Computed values

Formula  Symmetry  System  Functional  HSE06 ionization potential [eV]  EA (HSE06, most stable surface) [eV]
CaF₆Mn₂  No. 136  (110) facet  HSE06, as a correction to r²SCAN+rVV10  7.45  2.25